Calculations on GeSi3O8 [C2] (-1% uniaxial strain along [010]) with optB88-vdW yield a calculated minimum direct band gap of 4.777 eV.